(20-1)-oriented Rh2Bi5O12 surface in C2/m, monoclinic
functional: r2SCAN
surface energy: 0.49 J/m2

HgMg2Se3 in Cmc21, orthorhombic, temperature: 300
functional: r2SCAN
lattice thermal conductivity in its best direction at 300 K by the Boltzmann equation in r2SCAN: 1.83 W/(m K)
mean lattice thermal conductivity with one isotope of each element at 300 K by the Boltzmann equation in r2SCAN: 1.50 W/(m K)
share of the heat-carrying phonons' scattering that is by four-phonon collisions at 300 K by the Boltzmann equation in r2SCAN: 29.4 %
free path beyond which half of the heat is carried at 300 K by the Boltzmann equation in r2SCAN: 54.7 nm
lattice thermal conductivity along a at 300 K by the Boltzmann equation in r2SCAN: 1.28 W/(m K)
lattice thermal conductivity along b at 300 K by the Boltzmann equation in r2SCAN: 1.31 W/(m K)

BaCu2As4 in Fddd
functional: r2SCAN
net magnetic moment: 0.00 μB/atom

OsMg3Sc2 in P4/mmm, tetragonal
functional: Eliashberg theory (on r2SCAN's linear response, with PBEsol's spin-orbit correction)
Sommerfeld coefficient γ in r2SCAN, with any correction for spin-orbit coupling: 6.65 mJ/(mol K²)
superconducting temperature by anisotropic Eliashberg theory in r2SCAN, with any correction for spin-orbit coupling: 0.0 K
electron-phonon coupling λ: 0.22
superconducting temperature by isotropic Eliashberg theory: 0.0 K
product of λ and the phonons' mean square energy in r2SCAN, with any correction for spin-orbit coupling: 125 meV²
logarithmic mean energy of the phonons that couple in r2SCAN, with any correction for spin-orbit coupling: 19.3 meV

ZnBa3O4 in Pnma, orthorhombic
functional: r2SCAN+rVV10
bulk modulus: 76 GPa

Bi2Zr in I4/mmm, tetragonal
functional: r2SCAN+rVV10
spin polarisation of the current, negative for the minority spin: 0.00 %
root-mean-square Fermi velocity: 8.48 10⁵ m/s
lowest plasma frequency of any direction: 5.69 eV
resistivity times mean free path: 13.0 10⁻¹⁶ Ω m²
resistivity times mean free path, along the best axis: 10.5 10⁻¹⁶ Ω m²
resistivity times mean free path, along the worst axis: 14.7 10⁻¹⁶ Ω m²

CaRhBe in P4/nmm
functional: r2SCAN
product of λ and the phonons' mean square energy in r2SCAN, with any correction for spin-orbit coupling: 201 meV²
logarithmic mean energy of the phonons that couple in r2SCAN, with any correction for spin-orbit coupling: 18.6 meV

(10-12)-oriented AlPtV surface in P63/mmc, hexagonal
functional: r2SCAN
surface energy: 1.73 J/m2

indium monosulfide in Pnnm, orthorhombic
functional: r2SCAN
Debye mean of the sound speeds: 2.09 km/s
highest sound speed in any direction: 4.78 km/s
lowest sound speed in any direction: 1.23 km/s
acoustic impedance of a polycrystal: 16.2 MRayl
least lattice thermal conductivity at 300 K by Cahill's model: 0.46 W/(m K)

L21 InCu2Sc
functional: r2SCAN
product of λ and the phonons' mean square energy in r2SCAN: 85 meV²
logarithmic mean energy of the phonons that couple in r2SCAN: 13.6 meV

AlHf2C MAX phase
functional: r2SCAN
density: 9.93 g/cm³
energy above competing phases: 22 meV/atom
states at Fermi level: 0.27 per eV per atom
measured: density 9.94 g/cm³ (theoretical density from lattice parameters)

In3Pr2Ca in P4/mmm, tetragonal
functional: r2SCAN
volume: 29.1 Å³/atom

Sr10Sb4O3 in I4/mmm, tetragonal
functional: r2SCAN+rVV10
volume: 27.9 Å³/atom

Mg2ZnO3 in Immm, temperature: 300, bands: hse06, carriers: electrons, doping: 19
functional: strained cells' levels (r2SCAN, without spin-orbit coupling)
electrons' deformation potential: 7.2 eV

CdMg4S5 in I-4m2, tetragonal
functional: HSE06
lattice thermal conductivity along a at 300 K by the Boltzmann equation in HSE06: 15.72 W/(m K)
lattice thermal conductivity along b at 300 K by the Boltzmann equation in HSE06: 15.72 W/(m K)
lattice thermal conductivity along c at 300 K by the Boltzmann equation in HSE06: 6.30 W/(m K)
free path beyond which half of the heat is carried at 300 K by the Boltzmann equation in HSE06: 39.8 nm
mean lattice thermal conductivity with one isotope of each element at 300 K by the Boltzmann equation in HSE06: 13.09 W/(m K)
share of the heat-carrying phonons' scattering that is by four-phonon collisions in HSE06 at 300 K: 11.8 %

(100)-oriented A15 PtMo3 surface in Pm-3n, cubic
functional: r2SCAN
surface energy: 2.89 J/m2

Pd2Mg in Pnma, orthorhombic
functional: r2SCAN
phonon-limited resistivity at 300 K along the best direction in r2SCAN: 4.15 μΩ cm
ratio of the highest to the lowest resistivity by direction in r2SCAN: 1.79
phonon-limited resistivity at 77 K by Ziman's formula in r2SCAN: 0.86 μΩ cm
rise of the phonon-limited resistivity with temperature at 300 K in r2SCAN: 0.357 % per K
Drude lifetime of the electrons at 300 K in r2SCAN: 46.0 fs
plasma energy in r2SCAN: 4.66 eV

(010)-oriented η2-AlCu surface
functional: r2SCAN
work function: 4.74 eV

barium metaplumbate in Imma, orthorhombic
functional: r2SCAN0
calculated least direct gap: 1.22 eV
density: 8.54 g/cm³
energy above competing phases: -33 meV/atom
measured: BaPbO3 (perovskite type): density 8.352 g/cm³ (X-ray cell volume)

PbO in Cmcm
functional: r2SCAN+rVV10
formation energy: -1.22 eV/atom
measured: PbO (β (yellow)): formation enthalpy -1.126 eV/atom (298 K)

Ba2ZnSb2 in Ibam
functional: HSE06 with spin-orbit coupling where it matters, averaged at 300 K, over all directions
mean hole mass in HSE06: 0.47 mₑ

LiAg3O4 in P-43n
functional: r2SCAN
density: 6.78 g/cm³
energy above competing phases: 7 meV/atom
cohesive energy: 3.21 eV/atom
states at Fermi level: 0.48 per eV per atom

Pd2MgY2 in P4/mbm, tetragonal
functional: linear response in r2SCAN
electron-phonon coupling λ in r2SCAN, with any correction for spin-orbit coupling: 0.47

Li2VF5 in C2/c
functional: r2SCAN+U
bulk modulus: 60 GPa

VPtO4 in Cmmm, orthorhombic, temperature: 300, mass of: Pt, mass: 51.0
functional: Boltzmann equation in the hybrid HSE06, with Pt's mass set to 51
mean width of the phonons, as a share of their frequency, at 300 K by the Boltzmann equation in HSE06, with one element's mass changed: 1.03 %
share of the lattice thermal conductivity that is tunnelling between modes at 300 K by the Boltzmann equation in HSE06, with one element's mass changed: 0.57 %
share of the heat-carrying phonons' scattering that is by four-phonon collisions at 300 K by the Boltzmann equation in HSE06, with one element's mass changed: 5.7 %
free path beyond which half of the heat is carried at 300 K by the Boltzmann equation in HSE06, with one element's mass changed: 66.0 nm

(10-10)-oriented Hf3InN2 surface in P63/mmc, hexagonal
functional: r2SCAN
work function: 3.42 eV

(1-10)-oriented Fe13Si2 surface in P-1, triclinic
functional: r2SCAN
surface energy: 2.53 J/m2

hafnium tungstate in C2/c, monoclinic
functional: r2SCAN
net magnetic moment: 0.00 μB/atom

InMg2SbO6 in R3, rhombohedral
functional: Boltzmann equation in r2SCAN
share of the lattice thermal conductivity that is tunnelling between modes at 300 K by the Boltzmann equation in r2SCAN: 2.12 %
ratio of the lattice thermal conductivity in r2SCAN at 300 K in the best direction to that in the worst: 1.1
lattice thermal conductivity in r2SCAN at 300 K in the worst direction: 11.2 W/(m K)
mean width of the phonons, as a share of their frequency, in r2SCAN at 300 K: 1.2 %
mean lattice thermal conductivity at 300 K by the Boltzmann equation in r2SCAN: 11.57 W/(m K)

Cu2RaO3 in Cmmm, orthorhombic, temperature: 300, mass of: Ra, mass: 40.1
functional: Boltzmann equation in r2SCAN+U, with Ra's mass set to 40.1
remark: without scattering by spins
mean lattice thermal conductivity at 300 K by the Boltzmann equation in r2SCAN+U, with one element's mass changed: 8.48 W/(m K)
lattice thermal conductivity in its best direction at 300 K by the Boltzmann equation in r2SCAN+U, with one element's mass changed: 11.91 W/(m K)
lattice thermal conductivity in its worst direction at 300 K by the Boltzmann equation in r2SCAN+U, with one element's mass changed: 3.87 W/(m K)
ratio of the best direction's lattice thermal conductivity to the worst's at 300 K by the Boltzmann equation in r2SCAN+U, with one element's mass changed: 3.08
mean lattice thermal conductivity with one isotope of each element at 300 K by the Boltzmann equation in r2SCAN+U, with one element's mass changed: 8.52 W/(m K)
lattice thermal conductivity along a at 300 K by the Boltzmann equation in r2SCAN+U, with one element's mass changed: 11.91 W/(m K)

Co2Fe5 in R-3m, rhombohedral
functional: r2SCAN
calculated band gap: 0.00 eV

TiGe2O6 in P42/mnm, tetragonal, gap: own, wavelength: 589, thickness: 500
functional: r2SCAN with independent particles and r2SCANh's gap, where absorption reaches 1 per μm
remark: 1.28 eV above the gap
photon energy at which absorption reaches 1 per μm: 4.21 eV